1. α-cristobalite SiO2(101) with 4.9 single silanols per nm², C atom (in C10H24MoN3; bonded to 3 H and C; one of 6 alike) of the adsorbed product of the step O-H* + Mo(NtBu)2(NMe2)2 → O-Mo(NtBu)2(NMe2)* + HNMe2, coverage 0.61 per nm²: r2SCAN ΔSCF on r2SCAN+rVV10 geometries (remark: not checked against measurements; the product may have lower forms) core-level C 1s binding-energy shift (relative to C bonded to 3 H and C in gaseous Mo(NtBu)2(NMe2)2) 0.07 eV, initial-state part of the C 1s shift (relative to C bonded to 3 H and C in gaseous Mo(NtBu)2(NMe2)2) 0.60 eV, final-state (screening) part of the C 1s shift (relative to C bonded to 3 H and C in gaseous Mo(NtBu)2(NMe2)2) -0.53 eV
2. hydroxylated monoclinic HfO2(-111), with 2.3 terminal OH and 2.3 bridging OH per nm², C atom (in C11H13Hf; bonded to H, 2 C and Hf; one of 10 alike) of the adsorbed product of the step O-H* + HfCp2Me2 → O-Hf(C5H5)2Me* + CH4, coverage 0.76 per nm²: HSE06 ΔSCF on r2SCAN+rVV10 geometries (remark: not checked against measurements; the product may have lower forms) core-level C 1s binding-energy shift (relative to C bonded to H, 2 C and Hf in gaseous HfCp2Me2) -0.49 eV
3. uncovered (0001) face of ruthenium, C atom (bonded to 3 H and C; one of 2 alike) of intact adsorbed iPrOH, surface concentration Γ = 0.99 nm⁻²: PBEsol ΔSCF on r2SCAN+rVV10 geometries (remark: not checked against measurements) core-level C 1s binding-energy shift (relative to C bonded to 3 H and C in gaseous iPrOH, after adding the adsorbate-free surface's work function) -1.07 eV
4. uncovered (110) face of molybdenum, C atom (in C6H6N; bonded to H and 2 C, and to 2 Mo of the surface; one of 2 alike) of the adsorbed product of the step aniline → NHPh* + H* (aniline dissociates at a bond to H), surface concentration Γ = 0.89 nm⁻²: r2SCAN ΔSCF on r2SCAN+rVV10 geometries (remark: not checked against measurements; the product may have lower forms) C 1s binding energy shift vs. gaseous aniline (reference C bonded to H and 2 C, bond lengths to non-H atoms 1.39 and 1.40 Å) after adding the work function of the surface without the adsorbate -0.64 eV, initial-state part of the C 1s shift (relative to C bonded to H and 2 C in gaseous aniline, 1.39 and 1.40 Å from its heavy neighbours, after adding the adsorbate-free surface's work function) 2.15 eV, final-state (screening) part of the C 1s shift (relative to C bonded to H and 2 C in gaseous aniline, 1.39 and 1.40 Å from its heavy neighbours, after adding the adsorbate-free surface's work function) -2.79 eV